Calculated properties

Cd2GeSiAs4 in I-4, No. 82, electrons in the conduction band
functional: r2SCAN + SOC
remark: The undoped crystal's own electrons and holes change the coefficient by 10 μV/K or more up to 10¹⁸ per cm³ at 900 K, and the second set's often at heavier doping and lower temperature too. Those values hang on the gap, and on giving electrons and holes the same relaxation time. r2SCAN usually makes a gap too narrow. HSE06 gives these bands a gap of 1.01 eV
Seebeck coefficient at 600 K (doping 1e+18 per cm³): -237 μV/K
Seebeck coefficient at 600 K (doping 1e+19 per cm³): -107 μV/K
Seebeck coefficient at 600 K (doping 1e+20 per cm³): -93 μV/K

SrHfTeO6 in P-31c, at 300 K
functional: r2SCAN meta-GGA
frequency below which heat is carried (50%): 53 cm-1
frequency below which heat is carried (90%): 129 cm-1

Cs3AlGe2O7 in C2/c, electrons
functional: HSE06 + SOC
highest power factor over relaxation time (300 K): 2.6 ×10¹⁰ W/(m K² s)
highest power factor over relaxation time (600 K): 7.3 ×10¹⁰ W/(m K² s)
highest power factor over relaxation time (900 K): 13 ×10¹⁰ W/(m K² s)

Dy3Au3Sb4 (dysprosium gold antimonide) in I-43d, No. 220, temperature: 300 K
functional: r2SCAN meta-GGA
frequency below which heat is carried (50%): 25 cm-1
frequency below which heat is carried (90%): 69 cm-1

Ca2Zn2P3 in C2/m
functional: HSE06 + SOC
undoped Seebeck coefficient (best conducting, 600 K): 23 μV/K
undoped Seebeck coefficient (best conducting, 900 K): 14 μV/K
undoped Seebeck coefficient (second, 600 K): 115 μV/K
undoped Seebeck coefficient (second, 900 K): 76 μV/K
undoped Seebeck coefficient (third, 600 K): -352 μV/K
undoped Seebeck coefficient (third, 900 K): -280 μV/K

LiSi2B in P4_2/nmc, No. 137
functional: HSE06 + SOC
undoped carriers of each sign (900 K): 4.9e+15 per cm³

Ba3Ge2N2 in P2_1/m, No. 11
functional: r2SCAN + SOC
remark: The undoped crystal's own electrons and holes change the coefficient by 10 μV/K or more up to 10²¹ per cm³ at 300 K, up to 10²¹ at 600 K and up to 10²¹ at 900 K, and the second set's often at heavier doping and lower temperature too. Those values, of which some even have their sign reversed, hang on the overlap, and on giving electrons and holes the same relaxation time. r2SCAN can close a real gap. HSE06 gives these bands no gap
undoped conductivity over relaxation time (best conducting, 300 K): 230 ×10¹⁸ per Ω m s
undoped conductivity over relaxation time (best conducting, 600 K): 220 ×10¹⁸ per Ω m s
undoped conductivity over relaxation time (best conducting, 900 K): 220 ×10¹⁸ per Ω m s
undoped conductivity over relaxation time (second, 300 K): 8.2 ×10¹⁸ per Ω m s
undoped conductivity over relaxation time (second, 600 K): 8.1 ×10¹⁸ per Ω m s
undoped conductivity over relaxation time (second, 900 K): 8.0 ×10¹⁸ per Ω m s

luzonite Ga3AlAs4 in P-43m, electrons
functional: PBEsol on HSE06 bands
density of states mass of all valleys at 300 K: 0.091 m_e
effective density of states at 300 K: 0.069 ×10¹⁹ per cm³
modelled Seebeck coefficient at 1e18 per cm3 at 300 K: -160 μV/K
modelled highest power factor at 300 K: 20 μW/(cm K²)
electronic permittivity: 10.4
static permittivity: 12.4

ZnAl2GeN4 in I-42m, electrons
functional: r2SCAN + SOC
highest power factor over relaxation time (300 K): 2.2 ×10¹⁰ W/(m K² s)
highest power factor over relaxation time (600 K): 6.0 ×10¹⁰ W/(m K² s)
highest power factor over relaxation time (900 K): 12 ×10¹⁰ W/(m K² s)

AgYBaTeSe2 in Cmcm, No. 63
functional: r2SCAN+rVV10
remark: has imaginary modes; without LO-TO splitting
top optical phonon: 187 cm-1

Ca2SiB2O7 in P-421m
functional: r2SCAN meta-GGA
rms displacement at 298 K (Ca, c): 0.071 Å
rms displacement at 298 K (Ca, perpendicular to c): 0.070 Å
rms displacement at 298 K (Si, c): 0.061 Å
rms displacement at 298 K (Si, perpendicular to c): 0.053 Å
rms displacement at 298 K (B, c): 0.062 Å
rms displacement at 298 K (B, perpendicular to c): 0.067 Å

GaAgSiSe4 in I-4, No. 82
functional: r2SCAN+rVV10 and r2SCAN
remark: signs depend on the cell's orientation
piezoelectric strain coefficient (d14): 5.8 pC/N
piezoelectric strain coefficient (d15): -1.6 pC/N
piezoelectric strain coefficient (d31): -0.4 pC/N
piezoelectric strain coefficient (d36): 2.5 pC/N